DFT results

* MoGaOBr4 (C2, #5): rVV10 largest spin moment on one atom 0.463 μB
* LuScV2O8 (I-4m2, #119): DFT (r2SCAN) mean electron effective mass 1.13 electron masses
* CsRbPbZn2S4 (Cm, #8): PET-OMAD-S (machine-learned potential) elastic Debye temperature 207.4 K
* PdSe5 (P2/m): hybrid DFT (HSE06) calculated band gap 0.00 eV
* Ti3RuCd2 (P4/mmm, #123): DFT (PBEsol) net magnetic moment 0.09 μB per atom
* La2AsS (P4/mmm): hybrid DFT (HSE06) elastic Debye temperature 309.7 K
* Sn2HfSiO8 (Cmmm, #65): PET-OMAD-S (machine-learned potential) shear modulus (Hill average) 105.0 GPa, Young's modulus (Hill average) 270.7 GPa, Poisson's ratio (Hill average) 0.289, longitudinal speed of sound in a polycrystal 7.027 km/s, transverse speed of sound in a polycrystal 3.828 km/s, elastic Debye temperature 570.8 K
* Nb3MoS8 (R3m, #160): r²SCAN+D3(BJ) lowest optical phonon at the zone centre (negative if imaginary) 73.99 cm⁻¹